Calculated properties

| compound | case | functional | remark | electron-impact ionization rate constant (Maxwellian EEDF, T_e = 2 eV) [m³/s] | electron-impact ionization rate constant (Maxwellian EEDF, T_e = 3 eV) [m³/s] | electron-impact ionization rate constant (Maxwellian EEDF, T_e = 5 eV) [m³/s] | electron-impact ionization rate constant (Maxwellian EEDF, T_e = 10 eV) [m³/s] |
|---|---|---|---|---|---|---|---|
| gaseous CoCp(CO)(N2) | name: carbonyl(cyclopentadienyl)(dinitrogen)cobalt | binary-encounter-Bethe (BEB) theory on Hartree-Fock orbitals with an ωB97M-V threshold | not checked against measurements; its ionization threshold is unsure; Hartree-Fock's electronic state may differ from DFT's; a ground state's spin is unsure | 8.9e-16 | 4.7e-15 | 2.4e-14 | 1.2e-13 |